Computed values

formula & case & method & result \\
\hline
gaseous TaO2I⁻ & doublet, anion of: iododioxotantalum & ωB97X-D3(BJ) & central atom–ligand distance d(Ta–O) 1.759 Å; distance between the tantalum and iodine atoms 2.746 Å; I–Ta–O valence angle 119 deg; O–Ta–O angle 112 deg \\
gaseous Ta(OEt)⁻ & quartet, anion of: ethoxotantalum & ωB97X-D3(BJ) & distance between the tantalum and oxygen atoms 1.950 Å \\